DFT results

Q: What does SCAN give for Ba2La2Cu2Se3S3 (space group Pm) (+4.5% biaxial strain parallel to (001))?
A: The calculated energy band gap is 1.3 eV.

Task: estimate the PET-OMat-S (machine-learned potential) result for Hf2WTiO8 (space group C222).
Answer: K_0 182 GPa

Task: estimate the BEEF-vdW result for SiO2 (space group P212121) (+2% biaxial strain in the (010) plane, other dimensions held).
Answer: harmonic average of the effective mass of holes over crystal directions 1.834 m0

Task: estimate the MACE-MPA-0 (machine-learned potential) result for Ni2Co3Pd2 (space group C2/m).
Answer: G_VRH 90.35 GPa, Hill Young's modulus E_H 233.7 GPa, Poisson's ratio (Voigt–Reuss–Hill average) 0.293, longitudinal wave speed c_L in a polycrystal 5.638 km/s, polycrystalline transverse sound velocity 3.050 km/s and Debye temperature (elastic) 438.0 K

Task: estimate the r2SCAN result for FeRh4CuGa2 (space group P4/mmm).
Answer: density of states N(E) averaged over approximately E_F ± 0.2 eV 0.416 states/eV per atom, spin polarization around the Fermi energy -24.61 % and maximum local spin moment 3.399 Bohr magnetons

Task: estimate the PET-OMat-S (machine-learned potential) result for SrCuTiH6 (space group F-43m).
Answer: G_VRH 22.07 GPa, Hill Young's modulus E_H 58.35 GPa, single-crystal elastic constant C11 73.22 GPa, single-crystal elastic constant C12 45.45 GPa, single-crystal elastic constant C44 30.10 GPa and Poisson's ratio (Voigt–Reuss–Hill average) 0.322

Task: estimate the rVV10 result for Pd2TeSeO6 (space group Cm) (uniaxial [010] strain of +2%).
Answer: distance from Se to its farthest first-shell neighbor 1.876 Å and avg. transverse strain ε_T -0.416 %

Task: estimate the rev-vdW-DF2 result for HfGeSeTe3 (space group Cmc21) (external pressure of 6 GPa).
Answer: atomic volume 25 Å3/atom